Calculations on an In atom (bonded to 6 O at 2.06 to 2.30 Å) in a-InGaZnO4 (low density, 5.53 g/cc) (quenched sample no. 8, free of defects) with LAK on r2SCAN geometries (remark: such values missed their lab check, which had only other elements; a learned potential made the glass) yield a quadrupole coupling C_Q of ¹¹⁵In of -204 MHz.